Simulation summary

Compound, Symmetry, Case, Functional, Remark, Result
HfCl4 on clean Ir(111), -, "non-dissociative adsorption, θ = 0.98 nm⁻²", rev-vdW-DF2, the same calculation in r2SCAN+rVV10 missed its lab check, E_ads (negative for stable adsorption) -1.83 eV
"C2H4 adsorbed on Si0.5Ge0.5(100)-(2×1), with one H on each dimer atom", -, "coverage 0.82 per nm², intact", r2SCAN+rVV10, "one random arrangement of the alloy; at best metastable, as a reacted form is lower in r2SCAN+rVV10", net QTAIM charge of the adsorbate -0.01 e; adsorbate-induced shift of the vacuum level -0.06 eV
non-crystalline Al2O3 with 7.2 surface OH groups per square nanometer, -, "reaction Hf(OtBu)4 → Hf(OtBu)3* + OtBu* (Hf(OtBu)4 = tetrakis(tert-butoxo)hafnium), 2.22 nm² supercell", ωB97M-V//r2SCAN+rVV10, r2SCAN+rVV10 missed its lab check on barriers; includes a surface proton's move; one patch of a glass that a learned potential made; the saddle may be that of another motion; the slab has a lower form, surface reaction barrier starting from the adsorbed state 0.99 eV
magnesia (MgO), Fm-3m, [111] tensile deformation with full transverse and shear relaxation, r2SCAN, -, volume change at 1% tensile strain 0.7 %; volume change at 2.5% tensile strain 1.9 %; volume change at 5% tensile strain 3.9 %; volume change at 7.5% tensile strain 6.0 %; volume change at 10% tensile strain 8.3 %; volume change at 12.5% tensile strain 10.7 %
titanium mononitride (TiN), Fm-3m, "(301) face, non-reconstructed, misoriented from the (100) plane", r2SCAN+rVV10 on rescaled PBEsol geometries, not checked against measurements, E_surf 2.34 J/m2
wurtzite ZnO, P63mc, "Cu on Zn's site next to F on O's site, charge +1, spin 1/2, about Cs symmetry, nucleus: Zn with 4 O at 1.96 to 2.00 Å, 3.1 Å from the atom with the most spin, mean of 2 alike", HSE06, -, quadrupole coupling constant of ⁶⁷Zn 4.68 MHz; η_EFG 0.52; Voronoi spin population of the atom 0.000 electrons; N_d↑ − N_d↓ in the atom's PAW sphere 0.001 electrons
a free-standing (110) film of 6 cation layers cut from tetragonal (P42/nmc) ZrO2, -, "indexed on a 3.6 × 3.6 × 5.2 Å cell, with 2 × (O replaced by 2 F) on each face per 26 Å² cell", HSE06 on r2SCAN+rVV10 geometries, not checked against measurements; it may have no barrier to the lower form; only metastable, "E_surf (mean of both faces, relative to the crystal and free HF and H2O at 0 K) -1.36 J/m2; E − E_ref (ref.: bulk monoclinic P21/c with isolated HF and H2O at 0 K) -278.2 meV per cation; oxygen-to-fluorine substitution energy of the bare film per O replaced by 2 F (reactant HF, byproduct H2O, negative if favorable) -2.594 eV; magnitude of the vacuum-level step across the film 0.12 eV; ionization energy shift with respect to the bare film (referenced to the bulk band edge, average of both faces) 0.17 eV"
YPtIn, P-62m, at the r2SCAN equilibrium geometry, HSE06, -, ρλ along the a axis at constant λ 21.1 ×10⁻¹⁶ Ω m²; ρλ along the c axis at constant λ 9.44 ×10⁻¹⁶ Ω m²; ρ_0λ from the directionally averaged conductivity in the constant-mean-free-path approximation 15.0 ×10⁻¹⁶ Ω m²
Y atom occupying an W site in amorphous WN, -, "mean across local environments, one per site", PBEsol on r2SCAN geometries, not checked against measurements; a learned potential made the glass; sites were chosen for an easy hop of the host's atom, "defect-pair binding energy with a neighbouring V_W (positive: attractive, negative: repulsive) 0.24 eV"
B3 aluminium antimonide, -, "Cr_i, growth conditions chosen to minimise the dopant's formation energy, Cr chemical potential -0.13 eV referenced to the element", r2SCAN+rVV10 with HSE06 band edges, a lower state may be missing; not checked against measurements, defect formation energy of the +2 charge state for E_F at the valence band edge 0.86 eV; defect formation energy of the +1 charge state for E_F at the valence band edge 0.89 eV; defect formation energy of the 0 charge state for E_F at the valence band edge 2.51 eV; defect formation energy with E_F halfway between the VBM and CBM 1.77 eV
amorphous Al5W, -, "melt-quenched, atoms at rest", LDA + Kubo-Greenwood on PBEsol geometries, the same calculation in r2SCAN missed its lab check on glasses; a learned potential made the glass, residual electrical resistivity 144 μΩ·cm
N(CH3)2 transfer from adsorbed Al(N(CH3)2)3 to the Al/Ni-terminated NiAl(110) surface to leave adsorbed Al(N(CH3)2)2, -, -, rev-vdW-DF2, this method missed its lab check, E_a from the adsorbed reactant 0.69 eV; energy of the activated complex relative to the reactant in the gas phase -1.88 eV
rhodium monosilicide (RhSi), Pnma, "bound B–vacancy pair, with the vacancy on the Rh site,, B coordination: 3 Si + 2 Rh", r2SCAN+rVV10 on rescaled r2SCAN geometries, not checked against measurements, "E_b of interstitial B to the vacancy (no ZPE, E_b > 0 for attraction) 0.57 eV; E_b(B–vacancy) for interstitial B (positive = bound, incl. r²SCAN ZPE) 0.57 eV"
slab of Si(111) whose top-layer atoms are each capped with one F, -, "etch step (*Si)SiF3 + HCl(g) → *SiH + SiClF3(g) (HCl breaking the last Si-Si back bond; once the site has reacted with 2 F2), 1.15 nm² surface cell", RPBE//r2SCAN+rVV10, not checked against measurements; an adsorbed atom starts beneath the surface; may include the relief of strain in an etched pit; other bonds change too, reaction energy from separated reactants to adsorbed products -1.06 eV
zinc-blende gallium(III) arsenide, -, Au_i, r2SCAN with HSE06 band edges, a lower state may be missing, most positive stable charge state 1 e; minimum stable charge q_min -1 e
polar o-ZrO2 co-doped on the cation sublattice with La (3.12%) and Ta (3.12%), -, "unstressed, a single quasi-random Zr30LaTaO64 supercell, uniform P reversal in which polar and spacer layers trade places", r2SCAN+rVV10, not checked against measurements; the saddle didn't fully converge; the band's highest image may be no saddle; another path to the same state is lower, "transition-state energy for polarization switching, relative to the initial polar state 96.5 meV per formula unit"
gaseous Si(NCO)2, -, name: bis(isocyanato)silicon, binary-encounter-Bethe (BEB) theory on Hartree-Fock orbitals with an ωB97M-V threshold, not checked against measurements, peak value of the total electron ionisation cross-section Q_ion 10.6 Å²; position of the maximum in the electron ionisation cross-section 86 eV
non-crystalline SiO2 with 4.1 surface OH groups per square nanometer, -, "dichlorobis(cyclopentadienyl)hafnium adsorbed on a full inhibitor layer of acetic acid (bound by AcOH + OH* → C2H3O2* + H2O; 3.4 per nm²), 1.45 nm² supercell", transition-state theory on ωB97M-V//r2SCAN+rVV10, not checked against measurements; one patch of a glass that a learned potential made; the slab has a lower form; with estimated vibrations, Arrhenius desorption activation energy of the intact molecule at 250 °C 0.94 eV; log10 of the molecular desorption rate constant in s⁻¹ at 150 °C 6.4; log10 of the molecular desorption rate constant in s⁻¹ at 250 °C 8.6; log10 of the molecular desorption rate constant in s⁻¹ at 350 °C 10.0
gaseous SiH2(vinyl), -, name: dihydrido(vinyl)silicon, r2SCAN-D4//ωB97X-D3(BJ), not checked against measurements, first vertical ionization energy 8.00 eV; adiabatic ionization potential 7.34 eV; vertical electron affinity 0.78 eV; EA (adiabatic) 1.20 eV; anion vertical electron detachment energy (VEDE) 1.67 eV
gaseous Zr(NEtMe)2, -, name: bis(ethylmethylamido)zirconium, r2SCAN-D4//ωB97X-D3(BJ), not checked against measurements; a ground state's spin is unsure, "first vertical ionization energy 5.45 eV; ionization energy (adiabatic, cation rearranged) 5.01 eV; vertical electron affinity 0.23 eV; EA (adiabatic) 0.34 eV"
a 6-atom Pt cluster on Co(0001), -, "lowest form found, unreacted with the surface", RPBE, "the same calculation in r2SCAN+rVV10 missed its lab check; a larger cell may hold a lower, longer shape", "average adatom–adatom binding energy per atom of the cluster, isolated-adatom reference (positive = attractive) 0.36 eV; detachment energy of one atom to an isolated adatom 0.81 eV; formation energy per atom with respect to bulk metal 0.07 eV; per-atom atomisation energy of the adsorbed cluster into gas-phase atoms, leaving the clean slab 4.76 eV; dissociation energy into adsorbed 4-atom and 2-atom clusters 0.99 eV; dissociation energy into adsorbed 3-atom and 3-atom clusters 0.61 eV"
cyclo[CH(O)CH2CHCHCHCH] adsorbed on Mo(110), -, -, optB88-vdW//rev-vdW-DF2, the same calculation in rev-vdW-DF2 missed its lab check, "E_form (ref. H2O(g), CH4(g), H2(g)) 3.59 eV"
wurtzite AlN with Er on 41.7% of the cation sites, -, "stress-free, one quasi-random Al28Er20N48 cell, single domain", r2SCAN+rVV10, this method missed its lab check, "piezo coefficient d33 23.8 pm/V; piezo coefficient d31 -10.1 pm/V; piezo coefficient d15 -4.7 pm/V; film piezoelectric modulus d33,f under substrate clamping, along c 11.14 pm/V"
short-circuited CoSi2(001)/Hf0.5Zr0.5O2(001)/CoSi2(001) capacitor with a ferroelectric Pca2_1 film and Si-terminated electrodes, -, "abrupt-interface monodomain model, ordered alloy, film thickness of 8 cation sheets, CoSi2 in the fluorite structure epitaxially strained to the film, P vs. cubic fluorite", TASK on r2SCAN+rVV10 geometries, the same calculation in r2SCAN+rVV10 missed its lab check; the electrode is strained by up to 5.1%; includes any change in the interface's bonding, ferroelectric modulation of the electron barrier height (polarisation away from minus towards the electrode) 0.06 eV